{"compound": "Cu6V2S4TeSe3", "space_group": "Cm, no. 8", "system": "(001)-plane biaxial strain: +1%", "method": "SevenNet-0+D3(BJ) (machine-learned potential)", "E_strained − E_unstrained [meV per atom]": 0.771, "mean in-plane stress (negative in compression) [GPa]": 0.608}
{"compound": "Rb3CrH6", "space_group": "Fm-3m, no. 225", "method": "GGA-PBEsol", "B0 [GPa]": 23}
{"compound": "Ti3RuZn2", "space_group": "P4/mmm, no. 123", "system": "uniaxial strain ∥ [001]: +1%", "method": "OFR2", "electronic DOS in a window of about ±0.2 eV centered on the Fermi energy [states/eV per atom]": 0.451}
{"compound": "V4W3", "space_group": "R-3m, no. 166", "method": "MACE-MPA-0 (machine-learned potential)", "E_form [eV per atom]": -0.08}